{"compound": "Rh(111) with adsorbed Al(CH3)F2", "method": "r2SCAN+rVV10//rev-vdW-DF2", "remark": "the same calculation in rev-vdW-DF2 missed its lab check; some starts fell apart, so it may be short-lived; the slab's lower magnetic state isn't used", "E_ads (negative if bound) [eV]": -1.61, "formation energy taking Al(s), CH4(g), HF(g) and H2(g) as the reference states [eV]": -3.63}
{"compound": "Mo(321) with adsorbed NO", "method": "r2SCAN+rVV10//rev-vdW-DF2", "remark": "the same calculation in rev-vdW-DF2 missed its lab check; some starts fell apart, so it may be short-lived", "E_ads (negative if bound) [eV]": -3.75, "ΔE_f (vs. NH3(g), H2O(g), H2(g)) [eV]": 0.70}
{"compound": "dicobalt hexacarbonyl tert-butylacetylene adsorbed on bare anatase TiO2(101)", "system": "not dissociated, surface concentration 0.52E14 cm-2", "method": "r2SCAN+rVV10", "remark": "not checked against measurements", "adsorption energy E_ads (negative = exothermic) [eV]": -1.26}
{"compound": "Hf(NMe2)4 adsorbed on TiN(111), with a full layer of NH in the places of the next N", "system": "not dissociated, surface concentration 0.68E14 cm-2", "method": "rev-vdW-DF2", "remark": "not checked against measurements; an idealized termination", "adsorption energy E_ads (negative = exothermic) [eV]": -0.71}